TiHfO4 (space group I4_1/a) was studied in LDA, where its volume per atom equals 10 Å^3/atom.